First-principles data

When BAs (F-43m) at 3.12% Mg occupancy of the B site (1.1×10²¹ Mg atoms per cm³) (periodic array of neutral dopants, at the undoped r2SCAN lattice, no spin-orbit coupling) is calculated with LAK on r2SCAN geometries (remark: not checked against measurements), the energy shift on doping of the lowest component of the split conduction band minimum is 0.064 eV, the Bloch spectral weight of the lowest-lying level of the split CB edge is 87 %, the dopant-induced shift of the second-lowest CBM sublevel is 0.124 eV and the unfolded spectral weight of the second-lowest component of the split conduction band minimum is 8 %.
When a 2-atom Mg cluster on monolayer MoSe2 (lowest form found, unreacted with the surface) is calculated with rev-vdW-DF2 (remark: the same calculation in r2SCAN+rVV10 missed its lab check; a cluster changed between flat and heaped in this method), the E_b = [n E_adatom/slab − E_cluster/slab − (n − 1) E_slab]/n is 0.13 eV, the energy cost of splitting off one atom as an isolated adatom is 0.26 eV, the energy per atom relative to the bulk metal is 0.89 eV and the cohesive energy per atom of the adsorbed cluster, including its bonding to the surface, vs. free atoms (positive = bound) is 0.49 eV.
When Mg on Hf's site next to Zr on Hf's site in monoclinic HfO2 [P21/c] (charge 0, atom: Zr with 7 O at 2.04 to 2.27 Å, part of the defect) is calculated with r2SCAN ΔSCF (remark: such values missed their lab check, which had only other elements), the Zr 3d binding energy minus that of zirconium substituting for hafnium in charge state 0 is 0.06 eV, the initial-state contribution to the Zr 3d core-level shift relative to substitutional Zr on the Hf site in charge state 0 is 0.08 eV and the final-state screening term in ΔE_B(Zr 3d) relative to Zr_Hf(q = 0) is -0.02 eV.
When a Ta_Sn-V_Sn pair in rutile SnO2 (charge -2, spin 1/2, about C1 symmetry, nucleus: Sn with 6 O at 1.93 to 2.12 Å, 2.1 Å from the atom with the most spin) is calculated with PBEsol on HSE06 geometries (remark: the isotropic part lacks core polarization), the isotropic ¹¹⁹Sn hyperfine coupling constant A_iso is 222 MHz and the anisotropic ¹¹⁹Sn hyperfine coupling constant b (A∥ = a + 2b) is 4.70 MHz.
When a Na_Zn-H_i pair in cubic ZnS (charge 0, atom: Na with 6 S at 2.53 to 3.13 Å and 3 Zn at 2.84 Å, part of the defect) is calculated with PBEsol ΔSCF on r2SCAN geometries (remark: such values missed their lab check, which had only other elements), the Na 1s binding energy minus that of sodium substituting for zinc in charge state -1 is 0.98 eV.
We ran HSE06-D3(BJ)//r2SCAN+rVV10 on the reaction N-SiH2Cl* + NH3 + NH3 → N-SiH2(NH2)* + NH3·HCl (co-reactant's ligand exchange; following N-H* + SiH2Cl2 → N-SiH2Cl* + HCl; the grafted Si is bonded to one NH of the surface) on beta-Si3N4 (0001) surface, 6.0 NH2/nm² + 6.0 NH/nm² (1.50 nm² cell) (remark: r2SCAN+rVV10 missed its lab check on barriers) and found that its activation barrier from the adsorbed state is 0.38 eV, its E_TS relative to separated reactants is -0.30 eV and its backward barrier from the adsorbed products is 0.27 eV.
We ran harmonic transition-state theory on optB88-vdW//rev-vdW-DF2 on Ru(acac)3* ⟶ Ru(CH3C(O)CHC(CH2)O)(acac)2* + H* over Ru(0001) at a precoverage of 15.7 Si nm⁻² (1.59 nm² cell, acac: acetylacetonate) (remark: the same calculation in rev-vdW-DF2 missed its lab check on clean surfaces' barriers; the search may have missed a lower arrangement of the layer) and found that its log10 of the forward rate constant in s⁻¹ at 200 °C is 5.8, its log10 of the forward rate constant in s⁻¹ at 300 °C is 6.9, its log10 of the forward rate constant in s⁻¹ at 400 °C is 7.8, its log10 k_b (s⁻¹ per site, unit coverages) at 300 °C is -9.7 and its log10 γ at 300 °C, γ = reaction probability per gas-surface collision is -1.7.
We ran r²SCAN on PtAl2 [Fm-3m] (fluorite-type structure, in compression along [100], other stresses relaxed) (remark: past the first instability in r2SCAN) and found that its minimum Al–Al distance at maximum stress among atoms that are neighbors in the unstrained crystal is 2.06 angstrom, its length of the longest original Al–Al bond at the stress maximum is 3.31 angstrom, its minimum Pt–Al distance at maximum stress among atoms that are neighbors in the unstrained crystal is 2.56 angstrom and its largest separation of initially neighbouring platinum and aluminum atoms at the highest stress reached is 2.56 angstrom.
We ran PBEsol ΔSCF on r2SCAN geometries on a B_Mg-V_O pair in periclase (MgO) (charge +3, atom: B with 3 O at 1.40 to 1.41 Å and 3 Mg at 2.45 to 2.46 Å, part of the defect) (remark: such values missed their lab check, which had only other elements) and found that its B 1s binding energy minus that of boron substituting for magnesium in charge state +1 is 0.62 eV.
When the reaction In-O-H* + TiCl4 → In-O-TiCl3* + HCl (next cycle's ligand exchange; following O-H* + InMe3 → O-InMe2* + CH4 and then O-InMe2* + H2O → O-InMe(OH)* + CH4 and then O-InMe(OH)* + H2O → O-In(OH)2* + CH4; the grafted In is bonded to one O and one OH of the surface) on α-cristobalite SiO2(101) with a single-silanol density of 4.9 nm⁻² (1.63 nm² cell) is calculated with HSE06-D3(BJ)//r2SCAN+rVV10 (remark: the starting surface has a lower form), the calculated thin-slab band gap with surface states for the starting surface is 6.17 eV, the energy of the slab's highest occupied state with respect to vacuum prior to reaction is -8.52 eV and the vacuum-aligned lowest empty level of the slab before the surface reaction is -2.35 eV.
When an unsupported MgO(100) film (NaCl structure, Fm-3m, 7 cation layers) (3×3 cell, bare, doped with 1 Zn for Mg per 79 Å² cell, dopants in the middle layers) is calculated with r2SCAN+rVV10 (remark: not checked against measurements), the mean Zn ECoN is 6.0, the average Zn bond length is 2.122 angstrom, the average atoms-in-molecules (AIM) charge on zinc is 1.28 e and the average bond vector change in regions remote from the dopants is 0.00 angstrom.
We ran HSE on the Y_B defect in zinc-blende BAs (charge +2, Y relaxed off the site) (remark: rough, as its electronic state depends on the k-points; the force constants are rough) and found that its on-site spring constant k_min of yttrium in the most compliant direction is 7.1 eV/Å², its intermediate principal on-site spring constant k_mid of yttrium is 20.3 eV/Å² and its on-site force constant of Y along the stiffest direction is 22.0 eV/Å².
When the 60 Ga atoms in amorphous InGaO_x (In/Ga = 1/5) (defect-free, quenched sample 6) is calculated with HSE06 on r2SCAN geometries (remark: such values missed their lab check; a learned potential made the glass), the average magnitude of the ⁷¹Ga quadrupole coupling constant C_Q over all Ga atoms is 16.4 MHz, the average absolute nuclear quadrupole coupling constant (C_Q) of ⁷¹Ga for the 41 sites with 4-fold oxygen coordination is 16.8 MHz and the average absolute nuclear quadrupole coupling constant (C_Q) of ⁷¹Ga for the 19 sites with 5-fold oxygen coordination is 15.4 MHz.
When interstitial H near the interface of amorphous HfO2 on amorphous Al2O3 (1.9 Å into the amorphous Al2O3 from interface 1, bonded to 1 O at charge +1, bonded to 2 Al at charge -1) is calculated with TASK (remark: one site in one model; not converged with the cell's size; the same calculation in HSE06 missed its lab check), the (+1/-1) charge transition level above the a-HfO2 VBM is 3.81 eV.
When the gas-phase protolysis Ir(acac)3 + CH3OH → Ir(CH3O)(acac)2 + Hacac (Hacac: acetylacetone (enol), acac: acetylacetonate) is calculated with transition-state theory with Eckart tunneling on ωB97M-V//ωB97X-D3(BJ) (remark: this method missed its lab check on rates; in ωB97M-V at 300 °C it's limited by the products' separation, so only an upper bound), the log10 k at 100 °C (high-pressure limit, k in cm³ molecule⁻¹ s⁻¹) is -31.2, the log10 k at 200 °C (high-pressure limit, k in cm³ molecule⁻¹ s⁻¹) is -26.0, the log10 k at 300 °C (high-pressure limit, k in cm³ molecule⁻¹ s⁻¹) is -22.6 and the log10 k at 400 °C (high-pressure limit, k in cm³ molecule⁻¹ s⁻¹) is -20.7.
We ran ωB97M-V//ωB97X-D3(BJ) on gas-phase abstraction from Nb(CH3)3Cl2 by CH3 to form Nb(CH3)3Cl and CH3Cl (remark: this method missed its lab check on activation energies) and found that its 298 K activation enthalpy for the doublet channel measured from the separated-reactant asymptote is 65.5 kJ mol⁻¹.
When the reaction Al(Me-amd)I* → AlI* + Me-amd* on Al-terminated Ni2Al3(10-11) (Me-amd: N,N'-dimethylacetamidinate) is calculated with rev-vdW-DF2, the length of the breaking Al-N bond in the transition state is 2.63 angstrom, the ν‡ (magnitude of the imaginary frequency, fixed slab) is 106 cm-1, the net adsorbate charge at the transition state from Bader analysis is -1.40 e and the change in forward activation energy on including zero-point energy is 0.01 eV.
We ran HSE on an O_N-V_N pair in cubic BN (charge +1, spin 1/2, about Cs symmetry, nucleus: B with 3 N at 1.51 to 1.52 Å, 2.49 Å from the atom with the most spin, mean of 2 alike) (remark: this charge is never the stable one; in a test radical the isotropic part was over 25% off the all-electron value) and found that its ¹¹B isotropic HFCC is 33.9 MHz and its dipolar hyperfine coupling T of ¹¹B (A∥ = a_iso + 2T) is 7.59 MHz.
When silicon oxidation by aqueous H2O2 in the cluster approximation (Si-Si bond of SiH(SiH3)2-SiH3) (6 further explicit waters, etchant at 1 mol/L, multistep oxidation) is calculated with ωB97M-V/C-PCM//B3LYP-D4 (remark: this method missed its lab check), the free energy of activation ΔG_act (25 °C, max. rise from reactants or any prior minimum) is 129.4 kJ mol⁻¹ and the lg(k/s⁻¹) per bond from Eyring theory at 25 °C and c(etchant) = 1 mol/L is -9.9.
When an O atom (bonded to 1 In and 2 Ga; 3.65 Å from the defect) at an O vacancy holding one H (charge -1; as H on metal; the missing O was bonded to 4 In; nearest metals In at 2.0 Å, In at 2.1 Å, In at 2.3 Å, In at 2.4 Å and In at 3.8 Å) in amorphous InGaO_x (In/Ga = 1/1) is calculated with LAK on r2SCAN geometries (remark: such values missed their lab check; a learned potential made the glass; it may ionize in a larger cell; metals trap two of the electrons, and in HSE06 such forms are almost never as stable as charge +1), the NQCC C_Q for ¹⁷O is 3.29 MHz.
When the H_O defect in monoclinic ZrO2 (threefold O site, charge -1, no free-carrier scattering, 1e20 defects/cm³) is calculated with HSE06 (partly with r2SCAN force constants) + T-matrix and Boltzmann transport (remark: the same calculation in r2SCAN missed its lab check on dopants that give free carriers; the defect's scattering is probably a little low; the change in the bonds probably reaches beyond the atoms calculated; the host's anharmonic force constants fit less well than usual), the mode-averaged phonon-defect scattering rate at ν = 1.5 THz is 2.4 ns⁻¹, the mode-averaged phonon-defect scattering rate at ν = 2 THz is 8.6 ns⁻¹, the mode-averaged phonon-defect scattering rate at ν = 3 THz is 64 ns⁻¹, the mode-averaged phonon-defect scattering rate at ν = 4 THz is 110 ns⁻¹, the mode-averaged phonon-defect scattering rate at ν = 6 THz is 100 ns⁻¹ and the mode-averaged phonon-defect scattering rate at ν = 8 THz is 110 ns⁻¹.
We ran LC-ωPBE-D3(BJ)/SMD//B3LYP-D4 on hydrolysis of the Si–Si bond in the SiGe cluster model Si(OH)3-Si(SiH3)2GeH3 in aqueous solution (3 further explicit waters, in pure water, an alternative to the lowest path found, associative path) (remark: this method missed its lab check) and found that its free energy of activation ΔG_act (25 °C, max. rise from reactants or any prior minimum) is 89.4 kJ mol⁻¹.
When the aqueous oxidation of the Si-As bond of SiF3-AsH2 (a cluster model of arsenic-doped silicon) by HO2⁻ (3 further explicit waters, etchant at 1 mol/L, multistep oxidation) is calculated with PBE0-D3(BJ)/SMD//B3LYP-D4 (remark: this method missed its lab check), the complexation free energy at 25 °C (reactant complex minus separated reactants) is 24.4 kJ mol⁻¹, the ΔG of the adduct intermediate with respect to the separate reactants at 25 °C is -46.5 kJ mol⁻¹, the TS2 free energy at 25 °C referenced to infinitely separated reactants (As-O bond making, Si-As and O-O bond breaking, H transfer) is -17.5 kJ mol⁻¹ and the G_rel of the product complex (25 °C, reference: infinitely separated reactants) is -428.0 kJ mol⁻¹.
We ran PBEsol + non-self-consistent spin-orbit coupling on rescaled r2SCAN geometries on a free-standing 1.5 nm thick (100) film of Nb3Al [Pm-3n] (11 atomic layers, both faces Al/Nb-terminated) (remark: functionals differ widely on its moments) and found that its density of states at the Fermi level is 1.29 states/(eV atom).
We ran RPBE//rev-vdW-DF2 on the decomposition of SiH4* to SiH3* + H* over Mo(110) in the presence of coadsorbed cyclopentadienyl (Cp) at 2.3 nm⁻² (1.75 nm² cell) (remark: not checked against measurements; an adsorbed state may be short-lived; it may split as it lands) and found that its ΔE of reaction with adsorbates at infinite separation is -0.46 eV.
We ran rev-vdW-DF2 on the MoF5 adsorbate on a tetragonal MoSi2(112) slab with Si termination and a pre-existing F adlayer of 14.5 atoms nm⁻² (1.24 nm² cell) (remark: the surface itself rearranges; the layer rearranges into a lower form than its reference; an adsorbed state may be short-lived; it may split as it lands; the layer has a lower arrangement that the search missed; may include a further rebuilding of the surface) and found that its nearest-neighbour F_ads–Si_surf distance is 1.79 angstrom and its longest Mo–F bond in the adsorbed species is 2.17 angstrom.
We ran vdW-DF2 on SiMe3(NHSiMe3) adsorbed on bare TiN(111), ending in Ti (coverage 0.68 per nm², reacted: split into Si2C6H13N (on Ti) and 6 × H (on Ti), 6 C-H bonds opened) (remark: the same calculation in r2SCAN+rVV10 missed its lab check; other products may be lower) and found that its reactive adsorption energy from the gas (negative if exothermic) is -9.06 eV.
When an O atom (bonded to 1 Ga and 3 Zn; 1.93 Å from the defect) at an O vacancy (charge +2; the missing O was bonded to 1 Ga and 2 Zn; nearest metals Zn at 1.9 Å, Ga at 2.4 Å, Zn at 2.4 Å, Ga at 2.7 Å and Zn at 2.8 Å) in amorphous GaZnO_x (Ga/Zn = 1/1) is calculated with r²SCAN (remark: not checked against measurements; a learned potential made the glass; without the cell's charged background, about 0.2 eV higher per unit of positive charge; with the core hole its sign may differ), the initial-state O 1s core-level shift (CLS) from the mean O binding energy in the defect-free film is 0.05 eV and the change in the atom's initial-state O 1s binding energy on introducing the defect is 0.64 eV.
When Cu on Ge's site in diamond-cubic Ge [Fd-3m] (at the measured lattice, charge 0, spin 1/2, about Cs symmetry, nucleus: Ge with 4 Ge at 2.45 to 2.48 Å, 3.95 Å from the atom with the most spin, mean of 2 alike) is calculated with HSE (remark: probably depends on the cell's size; sensitive to the k-mesh; the isotropic part lacks core polarization), the ⁷³Ge principal hyperfine coupling constant of smallest magnitude is -1.82 MHz, the intermediate-magnitude principal value of the ⁷³Ge hyperfine tensor is -2.03 MHz and the principal ⁷³Ge HFCC of greatest magnitude is -5.28 MHz.
We ran binary-encounter-Bethe (BEB) theory on G0W0 levels//ωB97X-D3(BJ) on gaseous ZrFCl (name: chlorofluorozirconium) (remark: not checked against measurements) and found that its electron-impact ionization rate constant (Maxwellian EEDF, T_e = 2 eV) is 7.5e-16 m³/s, its electron-impact ionization rate constant (Maxwellian EEDF, T_e = 3 eV) is 4.1e-15 m³/s, its electron-impact ionization rate constant (Maxwellian EEDF, T_e = 5 eV) is 2e-14 m³/s and its electron-impact ionization rate constant (Maxwellian EEDF, T_e = 10 eV) is 8.3e-14 m³/s.
When an O atom (neighbours Ga at 1.86 Å (which has 4 O), Zn at 2.05 Å (4 O), In at 2.18 Å (6 O), In at 2.36 Å (6 O); 2.58 Å from the defect) at an O vacancy (charge 0; the missing O was bonded to 1 In, 2 Ga and 1 Zn; nearest metals In at 1.2 Å, Ga at 1.7 Å, Ga at 2.3 Å, Zn at 2.6 Å and In at 3.6 Å) in a-InGaZnO4 (cooling rate 270 K/ps) (1 eV broadening, energy scale calibrated to ZnO's measured peak) is calculated with LAK with a full core hole on r2SCAN geometries (remark: such values missed their lab check; a learned potential made the glass), the photon energy at which the O K-edge absorption cross section first reaches 0.25 Mb is 532.16 eV, the centre of gravity of the oxygen K-edge X-ray absorption spectrum over 528–548 eV is 538.30 eV, the O K-edge XAS peak position (1st of 3 peaks) is 534.1 eV, the O K-edge NEXAFS peak energy (2nd peak out of 3) is 537.2 eV and the energy position of peak 3 of 3 in the O K-edge absorption spectrum is 540.0 eV.
When the Au_Si defect in 3C-SiC (3C polytype, charge -1, spin 1, about C3v symmetry, nucleus: Si with 4 C at 1.85 to 1.90 Å, 3.09 Å from the atom with the most spin, mean of 6 alike) is calculated with HSE (remark: the ground state is unsure), the atomic spin population (Voronoi partitioning) is 0.019 electrons, the integrated s spin density inside the atomic PAW sphere is -0.001 electrons, the p-orbital spin population in the atom's PAW sphere is -0.004 electrons and the d-orbital spin population in the atom's PAW sphere is 0.010 electrons.